With r2SCAN+rVV10, we obtain for the reaction SiHCl3(g) → SiHCl2* + Cl* (dissociative adsorption; SiHCl2 goes to the Sn atom and Cl to the Si atom) at the two atoms of one dimer (bare Si and bare Sn) on otherwise H-saturated Si(001)(2×1) (2.36 nm² cell) a bond distance of the new Si-Sn bond in the product state of 2.57 Å and a bond distance of the new Cl-Si bond in the product state of 2.08 Å.